DFT results

freestanding (101)-oriented tetragonal ZrO2 (P42/nmc) thin film with a thickness of 6 cation layers, indexed on a 3.6 × 3.6 × 5.2 Å cell, bare, doped with 1 N for O and 1 F for O per 45 Å² cell, dopants in the outermost cation layer by one-shot HSE06 on r2SCAN+rVV10 orbitals and geometries (remark: not checked against measurements; the k-mesh can miss a band edge) => depth of the valence band maximum below the vacuum level of the face near the dopants 7.47 eV, ionization potential on the side away from the dopants 7.72 eV, electron affinity (EA) at the face closest to the dopants 2.20 eV, E_vac − E_CBM at the far surface 2.45 eV, calculated band-gap energy (counting any surface states) 5.27 eV
interstitial Ni in amorphous MgSiO3, charge 0, mean over cells by DD-PBE0 on r2SCAN geometries (remark: not checked against measurements; a learned potential made the glass; an electronic state is unsure) => migration energy barrier to a distance of 10 Å, referenced to the lowest site 1.33 eV
interstitial H in amorphous Al-Sn-Zn oxide (Al:Sn:Zn = 1:2:4) by DD-PBE0 (remark: a learned potential made the glass; not checked against measurements; some of its traps are shallow in r2SCAN, and may ionise in a larger cell) => standard deviation across sites of the energy of a hydroxyl next to two trapped electrons relative to the hydride in charge state -1 0.42 eV
amorphous indium zinc oxide with an atomic In:Zn ratio of 1:2, O atom (bonded to 2 In and 2 Zn; 3.19 Å from the defect) at interstitial H (charge -1; as a hydroxyl; nearest metals Zn at 2.4 Å, In at 2.5 Å, Zn at 2.6 Å, In at 2.7 Å and Zn at 2.7 Å) by HSE06 on r2SCAN geometries (remark: such values missed their lab check; a learned potential made the glass; it may ionize in a larger cell; metals trap two of the electrons, and in HSE06 such forms are almost never as stable as charge +1) => oxygen-17 quadrupolar coupling C_Q 2.19 MHz
OH-terminated 4H-SiC(0001), one OH per outermost Si atom, ordered monolayer of the aminosilane C16H21NSi (O-H* + R-SiMe2(NMe2) → O-SiMe2R* + HNMe2, R = biphenyl-4-yl) by rev-vdW-DF2 (remark: this kind of calculation missed its lab check; on the hexagonally stacked one of this polytype's two terraces; at one density or more, the reference surface relaxed to a lower form) => molecular areal density of lowest energy per molecule (candidates 2.04, 2.44 and 3.05) 2.04 molecules/nm²
zinc-blende GaAs (space group F-43m), Au on Ga's site, charge -2, atom: Ga with 4 As at 2.41 to 2.47 Å, 4.0 Å from the defect by PBEsol ΔSCF on r2SCAN geometries (remark: such values missed their lab check, which had only other elements; one k-point can split like atoms by about 0.3 eV) => ΔBE(Ga 2p) vs. defect-free bulk -0.54 eV
a-InGaZnO (In:Ga:Zn = 3:2:1), nearest metal to an H on metal at an O vacancy holding one H (charge +1) by LAK on r2SCAN geometries (remark: such values missed their lab check; a learned potential made the glass; some sites include a lasting rearrangement of the glass) => ⁷¹Ga QCC magnitude (C_Q), avg. of 13 sites where the metal is Ga 17.3 MHz, ⁷¹Ga QCC magnitude (C_Q), min. of 13 sites where the metal is Ga 9.1 MHz, upper end of the range of unsigned ⁷¹Ga quadrupole couplings C_Q at 13 such gallium sites 29.7 MHz, 1σ spread in the absolute ⁷¹Ga quadrupole coupling constant C_Q across 13 sites where the atom is Ga 6.6 MHz, average magnitude of ⁷¹Ga C_Q in GaO_3H_1 environments (7 sites) 19.7 MHz, average magnitude of ⁷¹Ga C_Q in GaO_4H_1 environments (6 sites) 14.6 MHz
amorphous Ga2O3 by HSE06 on r2SCAN+rVV10 cells (remark: a learned potential made the glass) => calculated electronic gap with band tails included 3.78 eV